AlCu in C2/m, Cu vacancy, Cu 4i site having Al as its 1NN at 2.38 Å, cell setting with β = 125° by RPBE + defect scattering theory (remark: not checked against measurements) → residual resistivity in the dilute limit (averaged over directions) 3.00 μΩ cm per at.%
MoSi2 in I4/mmm, Ru on Si's site by LAK + defect scattering theory (remark: not checked against measurements; only the initial slope, as a whole at.% may add far less) → residual resistivity in the dilute limit (averaged over directions) 77.6 μΩ cm per at.%